{"formula": "NbTi₄ZrNaSi₁₀As₂", "sg": "Amm2", "xc": "DFT-PBEsol", "net magnetization [μ_B/atom]": 0.00}
{"formula": "Pt₃Cu₃CaO₈", "sg": "R3", "xc": "DFT-r2SCAN", "heat of formation [eV atom⁻¹]": -0.99}
{"formula": "Ir₄Ta₃HfGe₄H", "sg": "Cm", "case": "ISPIN = 1", "xc": "DFT-r2SCAN", "heat of formation [eV atom⁻¹]": -0.66}
{"formula": "ordered Sc₁.₅In₀.₅N(0001)", "sg": "P6₃/mmc", "xc": "DFT-r2SCAN", "specific surface energy [J m-2]": 1.67}
{"formula": "ZnLiKGeAs₄", "sg": "I-4", "xc": "r²SCAN+rVV10", "calculated minimum vertical gap between the valence and conduction bands [eV]": 1.69}
{"formula": "Sn₂GeS₆(0001)", "sg": "P-31m", "xc": "band alignment in G0W0 (on r²SCAN's bands)", "ionisation potential of the most stable crystal face from one-shot GW [eV]": 7.67, "EA (G0W0) [eV]": 5.33}
{"formula": "KScZr2O2N2", "sg": "R-3m", "case": "(0001) surface", "xc": "DFT-r2SCAN", "workfunction [eV]": 2.80}
{"formula": "Sc₃AsS₃", "sg": "P4₁", "xc": "DFT-HSE06", "calculated band gap [eV]": 0.94}
{"formula": "Al₂TeO₆", "sg": "Pnma", "xc": "DFT-r2SCAN", "shear modulus G [GPa]": 133, "Young's modulus E [GPa]": 327}
{"formula": "W₂Co₂K₄N₇", "sg": "P-1", "xc": "DFT-r2SCAN", "net magnetization [μ_B/atom]": 0.07}
{"formula": "ThAs₂ (thorium diarsenide)", "sg": "Pnma", "case": "(210) facet", "xc": "RPBE", "DFT-RPBE adsorption energy E_ad of molecularly adsorbed NH₃ [eV]": -0.75}
{"formula": "zircon scandium orthovanadate(100)", "xc": "DFT-r2SCAN", "specific surface energy [J m-2]": 0.60}
{"formula": "CaLa2ZrO6", "sg": "P21", "xc": "DFT-HSE06", "calculated minimum vertical gap between the valence and conduction bands [eV]": 6.04}
{"formula": "Ta₂Sr₃O₈", "sg": "C2/c", "xc": "DFT-HSE06", "heat of formation [eV atom⁻¹]": -3.07}
{"formula": "ordered Mg₀.₂₅Zn₂.₇₅Ni₂Ge", "sg": "Imm2", "xc": "r²SCAN+rVV10", "cell volume per atom [Å3/atom]": 13.0}
{"formula": "SnS", "sg": "Pmn21", "xc": "HSE06+D3", "net magnetization [μ_B/atom]": 0.00}